Computed values

PBEsol gives B2 AuMn [Pm-3m] (remark: not the ground state) a density of states N(E) averaged over approximately EF ± 0.2 eV of 0.607 states/eV per atom, an average electron speed at the Fermi level of 6.210 10⁵ m/s, a DOS spin polarization near EF of -48.29 % and a largest atomic spin magnetic moment of 3.728 μB. Experimentally, AuMn (body-centred tetragonal, c/a < 1, P4/mmm) has an ordered moment of 4.2 μB (for Mn).
PBE gives an isolated sheet of Pt3 S1 Se4 Te1 (+1.6% uniaxial strain along the shortest lattice vector) (remark: doubtful) a CBM depth below vacuum of 4.62 eV.
PBE0 predicts that cinnabar-type HgTe has a calculated lowest direct bandgap of 1.879 eV. In the lab, HgTe (F-43m) shows a band gap of 0.0 eV (300 K).
PBE0@PBE gives ordered Al0.25Ga0.75Sb [P-43m] (-2.4% equibiaxial strain in (110)) a calculated electronic band gap of 1.35 eV.
PBEsol gives Cl1 La1 S4 Sc2 [P4/mmm] a θD from elastic constants of 259.6 K.
PBE predicts that LiAg3Cl4 [P-43m] (-2% biaxial strain in the (001) plane) has a V/N of 25.7 Å³ per atom.
PBE+D3(BJ) gives Cd1 In2 O4 Si1 [P-3m1] (remark: doubtful) a total DOS at the Fermi energy of 0.264 states/eV per atom.
PBEsol gives a sheet of WSSe (+1% biaxial strain in its plane) (remark: doubtful) an ionisation energy of 5.82 eV.
PBE gives Cu1 Ru2 [P4/mmm] a ΔHf of 1.07 eV atom⁻¹.
PBEsol gives C1 Ca3 Te1 [Pm-3m] (ε_[001] = -1.5%, uniaxial) a density ρ of 3.574 g/cm3, a ⟨dNN⟩ of 2.668 angstrom, a shortest Te nearest-neighbour distance of 3.485 angstrom, a longest Te bond length in the first coordination shell of 3.516 angstrom and a mean transverse normal strain of 0.257 %.
PBE gives Mo1 S9 W2 [Cmmm] (at a pressure of 3 GPa) a V/N of 26.9 Å³ per atom.
GFN1-xTB (tight binding) gives C6 Ge1 Si5 [P3m1] an average electron effective mass of 0.64 m0.